[r2SCAN] Pd3Cu2Sn (Cmmm): reflectivity at 450 nm = 51 %, reflectivity at 550 nm = 58 %, reflectivity at 633 nm = 61 %, reflectivity at 650 nm = 62 %
[r2SCAN] Nd6Mg23C (Fm-3m): reflectivity at 450 nm = 72 %, reflectivity at 550 nm = 63 %, reflectivity at 633 nm = 65 %, reflectivity at 650 nm = 65 %
[r2SCAN] Sr3Ag4Sn4 (Immm): reflectivity at 450 nm = 44 %, reflectivity at 550 nm = 48 %, reflectivity at 633 nm = 58 %, reflectivity at 650 nm = 57 %
[r2SCAN] Ag4ZnGa4 (I4/mmm): reflectivity at 450 nm = 79 %, reflectivity at 550 nm = 81 %, reflectivity at 633 nm = 82 %, reflectivity at 650 nm = 82 %